Calculated properties

Formula & Space group & System & Theory & Result \\
\hline
Au2ZnGa2 & P-3m1 & - & PET-OMat-S (machine-learned potential) & lowest ω$_{opt}$(Γ) (< 0 if imaginary) 30.06 1/cm \\
ZnNiCu$_2$Te$_4$ & I-42m & $\mathrm{Se_{Te}}$ defect, 1/16 substitution & HSE & electronic density of states near the Fermi level (within about 0.4 eV) 0.475 states/eV per atom \\